DFT results

| Formula | Symmetry | Theory | Bulk elastic modulus [GPa] |
|---|---|---|---|
| Zr3ZnIn2 | No. 123 | MACE-MPA-0 (machine-learned potential) | 96 |